At the HSE06 level, FeYCaH₅ in Imm2 shows a computed least direct gap of 1.12 eV.

According to r2SCAN+D4, Lu(OH)3 in P6322 has a density of 5.27 g/cm³.

According to an optimally tuned hybrid with spin-orbit coupling, LuNbO4 in P2/c has a computed band gap of 5.5 eV.

At the r2SCAN level, Fe₃CuS₅ in P1 shows an energy of formation of -0.5 eV per atom.

According to r2SCAN, NbUB₄ in Pbam has a density of 9.37 g/cm³, an energy above competing phases of 177 meV/atom, a cohesive energy of 6.71 eV/atom and a states at Fermi level of 0.43 per eV per atom.

According to r2SCAN, AgCrK₄As₂ in Pmma has a net moment of 0.0 μB per atom.

According to the RPA on formation and cohesion (on PBEsol's orbitals), BeTiSi in Pnma has a cohesive energy by the RPA of 4.51 eV per atom.

At the r2SCAN+U level, CaFe2O6 in P-31m shows a largest atomic moment of 2.63 μB, a magnetisation of 0.00 T and a lead of parallel spins over the best other order of -73.9 meV per magnetic atom.

At the r2SCAN level, Ni₂CoRe in Pmmn shows a bulk modulus of 273 GPa.

At the r2SCAN+U level, V₂LiO₄ in P2/m shows a computed band gap of 0.0 eV.

At the r2SCAN+rVV10 level, ZrIBr in Pnma shows a volume of 29 Å³ per atom.

According to PBEsol+DMFT at 600 K, paramagnetic, CrCsF₃ in P3₁21 (double counting: following, kelvin: 600) has a paramagnet's largest lasting local moment along one axis by DMFT of 3.9 μB and a largest instantaneous local moment along one axis by DMFT of 3.95 μB.